DFT results

When the reaction SiH3CH3(g) → SiH2CH3* + H* (dissociative adsorption; SiH2CH3 goes to the Ge atom and H to the Si atom) at the two atoms of one dimer (bare Si and bare Ge) on clean (2×1)-reconstructed Si<sub>0.5</sub>Ge<sub>0.5</sub>(001) under −2.0% epitaxial strain, matched to Si (2.36 nm² slab cell) is calculated with r²SCAN+rVV10 (remark: one random arrangement of the alloy), the TS distance between the Si and Ge atoms that become bonded is 2.94 angstrom, the TS distance between the H and Si atoms that become bonded is 1.54 angstrom, the d(Si–H) at the TS (bond cleaved) is 2.00 angstrom and the lower-bound estimate of the transition structure's imaginary frequency is 187 1/cm.